Crystal & Symmetry & Case & Method & Remark & Result \\
\hline
fluorite-type PtAl2 & Fm-3m & neutral Al-on-Pt antisite, 48-atom cell & LAK & - & D(E) averaged from about 0.4 eV below to about 0.4 eV above E_F 0.351 states/eV per atom \\
Sn4S5TeSe2 & Cm & - & DFT (PBE) & doubtful: it includes the strain energy of another functional's geometry & Sn4S5Se3–Sn4S5Te3 mixing energy (Cm endmembers as reference) 6.023 meV per atom \\
cubic As3 In4 Sb1 & P-43m, no. 215 & - & r2SCAN meta-GGA & - & heat of formation -0.34 eV per atom \\
4H-CdI2 & P63mc & sheet, 3 layers & HSE06@PBE & - & ionization potential (IP) 6.82 eV \\